Within GGA-PBEsol, PdNiSTe [P3m1, no. 156] is found to have a volume of 17.2 Å3/atom.
Rb2KAuO [P4/mmm, no. 123] was studied in PBEsol+D3(BJ) (remark: doubtful: the gap is so narrow that the bands may be crossed or inverted), where its computed band-gap energy equals 0.05 eV.
Within GGA-PBEsol, Zr2Sn2S4SeTe3 [Pm, no. 6] (superlattice, 2/2 stacking) is found to have a volume of 26.7 Å3/atom.
HgAlGaS4 [P2, no. 3] (superlattice, 2/2 stacking) was studied in MACE-MPA-0 (machine-learned potential), where its volume equals 23.7 Å3/atom.
CeHfO4 [P4/nmm, no. 129] (superlattice, 2/2 stacking) was studied in GGA-PBEsol, where its volume equals 11.9 Å3/atom.
HgMgS2 [P63mc, no. 186] was studied in GGA-PBEsol, where its electron band mass equals 0.11 mₑ.
Within LDA, a sheet of MoSTe (two layers, parallel, S over Mo) (remark: doubtful: the gap is so narrow that the bands may be crossed or inverted) is found to have a computed min. direct gap of 0.506 eV.
An isolated sheet of InGaS2 (parallel-stacked bilayer, S on top of In) was studied in BLYP+D3 (remark: doubtful), where its ionisation energy equals 5.97 eV.
Within GGA-PBEsol, Mn2NiCuBiSb [P-4m2, no. 115] (superlattice, 2/2 stacking) is found to have a formation energy from the elements of 0.10 eV/atom.
SnPbCSi [Pm, no. 6] (superlattice, 2/2 stacking) was studied in r²SCAN, where its formation energy from the elements equals 0.85 eV/atom.
Within HSE, SnGe3Se4 [Cm, no. 8] (remark: doubtful: the gap is so narrow that the bands may be crossed or inverted) is found to have a computed band-gap energy of 0.06 eV.
Within GW (G₀W₀@PBE), cubic strontium zirconate is found to have a computed band-gap energy of 4.97 eV.
PtAgCu2 [P4/mmm, no. 123] was studied in GGA-PBE, where its DOS within ~0.4 eV of EF equals 0.313 states/eV per atom.
Within GGA-PBE, Fe2Pt4CuNi [Pmma, no. 51] (superlattice, 2/2 stacking) is found to have a ρ of 15.15 g/cm³, a mean distance to the closest neighbouring atom of 2.663 Å, a lattice parameter a of 5.523 Å, a length of lattice vector b of 3.642 Å, a length of lattice vector c of 11.05 Å and an average bond length from Ni to its 12 closest atoms of 2.692 Å.
Within PET-MAD-S 1.6 (machine-learned potential), AlGaNP [Pc] (2 + 2 superlattice) is found to have a volume of 15.2 Å3/atom.
Within HSEsol, an isolated sheet of ZrSSe (double layer, interlayer rotation 180°, S–S eclipsed across the interface) is found to have a computed min. direct gap of 1.933 eV.
MoVTeSSe2 [P3m1, no. 156] (superlattice, 2/2 stacking) was studied in rev-vdW-DF2, where its formation energy from the elements equals -0.65 eV/atom.
In3Ga3P5As [Cm, no. 8] (superlattice, 2/2 stacking) was studied in rSCAN (remark: doubtful: it includes the strain energy of another functional's geometry), where its formation energy from the elements equals -0.41 eV/atom.
Ru2RhNiAl4 [Pmm2, no. 25] was studied in PET-OMat-S (machine-learned potential), where its bulk modulus equals 184 GPa.
Within LDA, an isolated sheet of BiSbTe3 (double layer, interlayer rotation 180°, Te–Te eclipsed across the interface) is found to have an E_vac − E_CBM of 4.60 eV.
Within GGA-PBEsol, In2AlGaO6 [R3, no. 146] (remark: doubtful: it includes the strain energy of another functional's geometry) is found to have a formation energy from the elements of -2.07 eV/atom.
A sheet of GaS (two layers, parallel, S over Ga) was studied in LDA (VWN), where its computed min. direct gap equals 2.079 eV.
Within PBE+D3(BJ), an isolated sheet of AsSbSe2Te is found to have a formation energy from the elements of -0.04 eV/atom.
Within MACE-MPA-0 (machine-learned potential), AlInGa2N2As2 [Pmm2, no. 25] (superlattice, 2/2 stacking) (remark: doubtful: it relaxed to a cell whose proportions differ from the given one's by over 8%) is found to have a volume of 17.5 Å3/atom.
Within PBE+D3(BJ), SrCaNCl [R3m, no. 160] (remark: doubtful) is found to have a direction-averaged hole mass mh (harmonic mean) of 2.548 mₑ.
An isolated sheet of InS (indium monosulfide) (2L, parallel orientation, S eclipsing S) was studied in PBE+D3(BJ), where its E_vac − E_CBM equals 4.64 eV.
ZnCdC2O6 [R32, no. 155] (superlattice, 2/2 stacking) was studied in MACE-MPA-0 (machine-learned potential), where its bulk modulus equals 103 GPa.
Within HSE03, ZrWSn2Se8 [C2/m, no. 12] is found to have a computed band-gap energy of 0.00 eV.
wurtzite AlN [P63mc] was studied in LDA, where its direction-averaged hole mass mh (harmonic mean) equals 0.608 mₑ.
W2SSe3 [P3m1] was studied in GFN1-xTB (tight binding), where its direction-averaged hole mass mh (harmonic mean) equals 0.758 mₑ.
Within GGA-PBEsol, CsLuScCAs [P4mm, no. 99] (superlattice, 2/2 stacking) is found to have a ρ of 4.834 g/cm³, a mean distance to the closest neighbouring atom of 2.608 Å, a lattice parameter a of 4.505 Å, a length of lattice vector c of 29.78 Å, an average bond length from Lu to its 2 closest atoms of 2.337 Å and an average bond length from Sc to its 2 closest atoms of 2.302 Å.
SnGeSSe [Pm, no. 6] was studied in MS2, where its direction-averaged hole mass mh (harmonic mean) equals 0.350 mₑ.